Simulation summary

amorphous SiO2 film surface with an areal OH density of 4.1/nm², HfI4 adsorbed on a full inhibitor layer of butylphosphonic acid (bound by BuPO3H2 + OH* → PC4H10O3* + H2O; 3.4 per nm²), surface cell area 1.45 nm²
functional: optB88-vdW//r2SCAN+rVV10
remark: not checked against measurements; one patch of a glass that a learned potential made; the slab has a lower form
adsorption energy for molecular (undissociated) adsorption, negative if favourable: -1.69 eV

monoclinic HfO2 (P21/c, No. 14), pair made of interstitial hydrogen and a nitrogen substitutional on oxygen (H_i–N_O), O site, CN = 4 (Hf), d_avg = 2.20 Å, M = 1 μB (q = -1), 0 μB (q = -2), metastable at q = -1
functional: HISS
remark: one charge is never the lowest (negative U); the pair isn't bound at some charges; one vibration describes it poorly; the host also self-traps holes; from an extrapolated curve; such barriers missed their lab check, and real ones can be far lower
classical hole capture barrier at charge -2 from the configuration coordinate diagram: 0.65 eV

amorphous oxide with a metal composition of In:Ga:Zn = 1:3:6, O atom (neighbours Ga at 1.86 Å (which has 3 O), Ga at 1.90 Å (4 O), Zn at 2.15 Å (5 O), Zn at 2.22 Å (4 O); 2.67 Å from the defect) at an O vacancy (charge +1; the missing O was bonded to 1 In, 1 Ga and 2 Zn; nearest metals Ga at 1.9 Å, Zn at 2.0 Å, Zn at 2.3 Å, In at 2.8 Å and Ga at 3.5 Å)
functional: LAK on r2SCAN geometries
remark: not checked against measurements; a learned potential made the glass; this form is never the stable one in HSE06
¹⁷O isotropic hyperfine coupling constant: -71.5 MHz
smallest-magnitude principal value of the ¹⁷O hyperfine tensor: -57.3 MHz
¹⁷O hyperfine principal value (intermediate in magnitude): -57.8 MHz
largest-magnitude principal value of the ¹⁷O hyperfine tensor: -99.4 MHz

ZnGaInO4 (P2/m, No. 10), sulfur substitutional on oxygen (SO), Ga and Zn ordered in rows, charge +3, spin 1/2, on the O site with 3 In and 1 Zn at a mean 2.12 Å, about C1 symmetry, nucleus: In with 6 O at 2.14 to 2.23 Å, 4.22 Å from the atom with the most spin
functional: PBEsol on HSE06 geometries
remark: this charge is never the stable one
¹¹⁵In nuclear quadrupole coupling constant: 177 MHz
Voronoi spin population of the atom: 0.010 electrons

CH3C(C)CHC adsorbed on Ru(0001) with an O precoverage of 11.8 nm⁻², supercell area of 1.02 nm²
functional: rev-vdW-DF2
remark: this method missed its lab check on clean surfaces
formation energy ΔEf with respect to gaseous CH4 and H2: 5.70 eV
shift in adsorption energy vs. the clean surface (positive if weaker): 1.93 eV

amorphous oxide with a metal composition of In:Ga:Zn = 3:1:1, Zn atom (bonded to 3 O and 1 H; to 4 O without the defect; 1.75 Å from the defect) at interstitial H (charge -1; as H on metal; nearest metals Zn at 1.6 Å, Zn at 1.7 Å, In at 2.6 Å, In at 2.7 Å and In at 3.5 Å)
functional: LAK on r2SCAN geometries
remark: such values missed their lab check; a learned potential made the glass; usually not the lowest form at this charge; includes a lasting rearrangement of the glass; the sign means little, as η is near 1
electric quadrupole interaction constant C_Q(⁶⁷Zn): 29.5 MHz

clean surface of Al2O3 in the amorphous phase, surface O atom (bonded to 2 Al; 3.7 Å below the adsorbate-free surface's top heavy atom) beside reacted H2O (split into OH (on Al) and H (on O)), coverage = 0.90/nm2
functional: PBEsol ΔSCF on r2SCAN+rVV10 geometries
remark: one small patch, and a learned potential made the glass; other products may be lower
binding energy Eb of the oxygen 1s level with respect to the vacuum level of the surface without adsorbates (calibrated to one measured line): 535.62 eV
ΔEB(O 1s) relative to the substrate line: -1.27 eV